First-principles data

- a single Hf adatom at a close-packed step of W(110): transition-state theory on r2SCAN+rVV10 (remark: this method missed its lab check on barriers; the program warned about an electronic state; the slab's magnetism may be an artefact) rate constant k(25 °C) per path for terrace hops 1000 s⁻¹, rate constant k(100 °C) per path for terrace hops 69000 s⁻¹, rate constant k(250 °C) per path for terrace hops 8.6e+06 s⁻¹, rate constant k(400 °C) per path for terrace hops 1.2e+08 s⁻¹